Calculated properties

GeH2(SiH3)-H + H2O (aqueous Ge-H cleavage, SiGe cluster model), neat H₂O, direct path not via an adduct, 3 added explicit H₂O / ωB97M-V/C-PCM//B3LYP-D4 (remark: this method missed its lab check; ωB97M-V's barriers for Ge and SiGe are far above those from measured etch rates) / Gibbs energy barrier at 25 °C (largest rise from the reactants or any minimum reached first): 200.5 kJ/mol / log10 of the Eyring rate per bond in s⁻¹ (25 °C, in pure water): -22.3
monoclinic Ga2O3, phosphorus-for-oxygen substitution (PO), defect charge 0, S = 1/2, O position (3 × Ga, d_avg = 1.91 Å), ~Cs point symmetry / hybrid DFT (HSE06) (remark: this charge is never the stable one) / net spin on all the Ga atoms: 0.08 electrons / net spin on all the O atoms: 0.26 electrons / net spin on all the P atoms: 0.67 electrons
a single Rh adatom on bare MgO(100) / transition-state theory on HSE06//r2SCAN+rVV10 with r2SCAN+rVV10's prefactor (remark: the same calculation in r2SCAN+rVV10 missed its lab check on barriers) / rate per path of hopping in the easiest direction (25 °C): 5.1e+09 s⁻¹ / rate per path of hopping in the easiest direction (100 °C): 1.4e+10 s⁻¹
InGaZnO4 (space group P2/m), fluorine interstitial (F(i)), Ga/Zn row ordering, q = -1, point group Cs / RPBE at r2SCAN's lattice / bond length F-Ga (at the defect): 2.007 Å
aqueous conversion of [Zn(NH3)5]²⁺ (trigonal bipyramidal, singlet) to [Zn(NH3)5(H2O)]²⁺ (octahedral, singlet), atom balance closed with H2O(liq) / ωB97M-V/SMD//B3LYP-D4 with 12 explicit outer waters and a learned potential's vibrations (remark: not checked against measurements; unsure by about 10 kJ/mol) / standard Gibbs energy change at 25 °C: 8.0 kJ/mol
the C54 TiSi2(001) / 7.7 Cl atoms per nm² / bcc Mo(110) junction, listed from the bottom up, matched at 4:11 surface cells, strained by up to 2%, each crystal's close-packed rows turned from the last one's by 13°, with a the shortest axis and c the longest / PBEsol + Landauer transport (remark: the same calculation in r2SCAN missed its lab check on sharp joins of pure metals; an idealized interface; a lower structure may exist) / specific resistance: 3.24 fΩ m² / mean electron reflection probability (incident from the lower TiSi2): 59.1 % / mean electron reflection probability (incident from the upper Mo): 81.7 % / Landauer conductance per area: 0.2172 ×10¹⁵ S/m²
dissociation of adsorbed SiI2OCH3 into SiIOCH3* and I* on Si-terminated TaSi2(10-12) / optB88-vdW//rev-vdW-DF2 (remark: not checked against measurements; a pose with a barely broken bond is lower; the surface itself rearranges) / reaction energy (each species adsorbed separately): -0.32 eV
the gas-phase dissociation SiF2(NCO)⁺ → SiF(NCO) + F⁺ / ωB97M-V//ωB97X-D3(BJ) (remark: not checked against measurements) / dissociation energy at 0 K: 13.75 eV
a free-standing (10-10) film of 6 cation layers cut from wurtzite (P63mc) AlN, 2×1 cell, with 2 H2O taken up on each face per 31 Å² cell / one-shot HSE06 on r2SCAN+rVV10 orbitals and geometries (remark: the same calculation in r2SCAN+rVV10 missed its lab check) / surface energy (mean of both faces, relative to the crystal and free H2O at 0 K): -0.85 J/m2 / energy change from the bare film (per H2O taken up, negative if favorable): -3.097 eV
Co/Si-terminated CoSi(100) with adsorbed CH3CH2CH2CH / r2SCAN+rVV10//rev-vdW-DF2 (remark: the same calculation in rev-vdW-DF2 missed its lab check; the slab's lower magnetic state isn't used) / formation energy (against CH4(g) and H2(g)): 2.52 eV
gas-phase Y(SiH3)2⁺ production via e⁻ + Y(SiH3)3 → Y(SiH3)2⁺ + SiH3 + 2e⁻ / B2GP-PLYP-D3(BJ)//ωB97X-D3(BJ) (remark: not checked against measurements; a ground state's spin is unsure) / thermochemical threshold energy at 0 K: 8.53 eV
fluorinated (-111) face of monoclinic-phase HfO2 carrying 18.3 fluorine atoms per square nanometer, surface F atom (bonded to 2 Hf; 0.3 Å below the adsorbate-free surface's top heavy atom; one of 2 alike) beside intact adsorbed acetylacetone (enol), adsorbate coverage of 0.76 per nm² / HSE06 ΔSCF on r2SCAN+rVV10 geometries (remark: its lab check passed, but had no case like this; the surface is metastable, as it has a lower form; a bond of the surface opens) / core-level F 1s binding energy (from the vacuum level of the adsorbate-free surface, calibrated to one measured line): 692.12 eV
gaseous RuI2(CO)3, name: tricarbonyldiiodoruthenium / ωB97X-D3(BJ) / zero-point energy: 0.742 eV
the gas-phase dissociation GaH2Br → GaH2 + Br / ωB97M-V//ωB97X-D3(BJ) (remark: not checked against measurements) / bond dissociation energy at 0 K: 3.89 eV
dried amorphous SiO2 with strained, exposed Si sites, 1.4 free OH/nm² and adsorbed SiF4, coverage 0.69 per nm², reacted: split into SiF3 (on O) and F (on Si), 1 Si-F bond opened / rev-vdW-DF2//r2SCAN+rVV10 (remark: the same calculation in r2SCAN+rVV10 missed its lab check; one small patch, and a learned potential made the glass; the surface is metastable, as it has a lower form; other products may be lower) / reactive adsorption energy from the gas (negative if exothermic): -2.95 eV
ScF3(100) slab at its fivefold-coordinated site, reaction ScCl2* + F* + SiCl4(g) → ScCl3* + SiFCl3(g) at a top Sc atom (originally bonded to 5 F), 1.62 nm² surface cell / rev-vdW-DF2//r2SCAN+rVV10 (remark: not checked against measurements; a state may be metastable) / reaction energy of the ligand's uptake: -0.03 eV
m-phase HfO2 (P21/c), uncompensated V_O site fraction 1.56%, clamping: polar-phase (001) plane at -2% biaxial strain, orientation: lowest in energy for this phase, cell: Hf32O63 / r2SCAN+rVV10 (remark: not checked against measurements) / mean static permittivity (at fixed strain): 16.6 / static permittivity normal to the film (at fixed strain, with its long axis along the film's normal and its twofold axis in the film's plane): 14.3 / mean optical permittivity: 4.77 / lowest principal static permittivity (at fixed strain): 13.9 / middle principal static permittivity (at fixed strain): 17.4 / highest principal static permittivity (at fixed strain): 18.5
missing N atom at the 180° domain boundary on (10-10) in wurtzite-phase GaN, zigzag inversion domain boundary (IDB*), charge state q = +1, one defect per 99 Å² of wall, planar wall motion / HSE06 on r2SCAN+rVV10 geometries (remark: not checked against measurements) / barrier for the same area of wall without the defect: 3.425 eV
CH3C(CH)N adsorbed on Co(0001) / RPBE//rev-vdW-DF2 (remark: the same calculation in rev-vdW-DF2 missed its lab check) / formation energy (against CH4(g), NH3(g) and H2(g)): 4.33 eV
gaseous AlF, name: aluminium monofluoride / PBE0-D3(BJ)//ωB97X-D3(BJ) / vertical ionization energy: 9.65 eV / adiabatic ionization energy: 9.59 eV
Ta2Si (space group I4/mcm), silicon atoms randomly occupying tantalum lattice sites, 9% of Ta sites, equivalent to 6.2 per 100 total lattice sites / DFT (PBEsol) / shortest distance from Si to the nearest Si: 2.37 Å / shortest distance from Si to the nearest Ta: 2.51 Å / shortest distance from Ta to the nearest Ta: 2.75 Å
F-for-O substitution at the (010)-plane 180° ferroelectric domain wall in o-phase (Pca2_1) Hf0.5Zr0.5O2, X_2^- mode changes sign across the DW, polar layers unshifted (locally Pbca), [001] layered cation ordering, q = +1, O_4c site at (0.25, 0.25, 0.25) in the nonpolar reference cell, 1 defect/53 Å² of DW, DW motion by O shifts across the cation plane / r2SCAN+rVV10 (remark: not checked against measurements) / barrier for the same area of wall without the defect: 0.743 eV
Sb_W in free-standing monolayer 2H-WS2 / dielectric-dependent range-separated hybrid r2SCAN / highest stable charge: 1 e / lowest stable charge: -1 e
gas-phase dissociative ionization e⁻ + AlMe(NH2) → Al(NH2)⁺ + CH3 + 2 e⁻ / ωB97M-V//ωB97X-D3(BJ) (remark: not checked against measurements) / thermochemical threshold energy at 0 K: 10.01 eV